DFT results

Task: estimate the r2SCAN result for an O atom (bonded to 1 Ga and 2 Zn; 3.15 Å from the defect) at an O vacancy holding one H (charge +1; as H on metal; the missing O was bonded to 1 In, 1 Ga and 2 Zn; nearest metals Ga at 1.9 Å, Zn at 2.0 Å, In at 2.3 Å, Zn at 2.6 Å and Ga at 3.5 Å) in low-density amorphous structure of InGaZnO$_4$ at 5.53 grams per cubic centimetre (remark: such values missed their lab check; a learned potential made the glass).
Answer: nuclear quadrupole coupling constant C_Q of ¹⁷O 4.48 MHz and EFG asymmetry parameter η 0.37